Computed values

Formula & Case & Method & Remark & Result \\
\hline
W (110), bare & reaction MoOF4 → MoOF4* (between the inhibitors) at a full inhibitor layer of butanethiol (bound by BuSH → C4H9S* + ½ H2; 6.1 per nm²), less one molecule per cell,, 1.48 nm² cell & optB88-vdW//r2SCAN+rVV10 & not checked against measurements; the reference layer relaxed to a lower form & reaction energy (from the separated reactants to the adsorbed products) -2.57 eV \\
amorphous HfO$_{2}$ with 6.7 × 10¹⁴ F atoms/cm² & MoCl5 adsorbed, 1.19 nm² cell & optB88-vdW//r2SCAN+rVV10 & not checked against measurements; one patch of a glass that a learned potential made; the slab has a lower form & molecular adsorption energy (negative if bound) -1.62 eV \\
amorphous SiO2 with 4.1 OH per nm² & dicarbonyl(cyclopentadienyl)(ethyl)ruthenium adsorbed on a full inhibitor layer of bis(dimethylamino)dimethylsilane (bound by SiMe2(NMe2)2 + H* → SiC4H12N* + C2H7N; 2.1 per nm²), 1.45 nm² cell & transition-state theory on HSE06-D3(BJ)//r2SCAN+rVV10 & not checked against measurements; one patch of a glass that a learned potential made; the slab has a lower form; with estimated vibrations & Arrhenius activation energy of molecular desorption (250 °C) 0.69 eV; log10 of the rate constant of molecular desorption in s⁻¹ (150 °C) 9.7; log10 of the rate constant of molecular desorption in s⁻¹ (250 °C) 11.3; log10 of the rate constant of molecular desorption in s⁻¹ (350 °C) 12.4 \\
bare TiN(100) & reaction [CH2O3S]H* + RuO4 → [CH2O3S]ORuO2(OH)* at a full inhibitor layer of methanesulfonic acid (bound by MeSO3H → CH3SO3* + ½ H2; 5.6 per nm²), 1.78 nm² cell & r2SCAN+rVV10 & not checked against measurements; an unconfirmed saddle; its electronic state is in doubt; the adsorbed precursor is ionized, so this holds only at about one per cell & activation barrier (from the adsorbed state) 1.64 eV \\